{"compound": "Mo2SSe2Te", "space_group": "P3m1, no. 156", "system": "neutral vacant sulfur site, 24-atom supercell, elemental reference states", "method": "r2SCAN+rVV10", "defect formation energy [eV]": 3.76}
{"compound": "CsMnVCl6", "space_group": "P312, no. 149", "system": "neutral interstitial vanadium, 27-atom supercell, elemental reference states", "method": "MACE-MPA-0 (machine-learned potential)", "defect formation energy [eV]": 1.29}
{"compound": "Sr2Mg4SnGe3", "space_group": "P-4m2, no. 115", "system": "neutral vacant magnesium site (site 2 of 3), 30-atom supercell, elemental reference states", "method": "optB86b-vdW", "remark": "doubtful: it includes the strain energy of another functional's geometry", "defect formation energy [eV]": 2.06}
{"compound": "RbTl3I4", "space_group": "Cmmm, no. 65", "system": "neutral oxygen interstitial, 32-atom supercell, elemental reference states", "method": "DFT (r2SCAN)", "remark": "doubtful: it includes the strain energy of another functional's geometry", "defect formation energy [eV]": 0.51}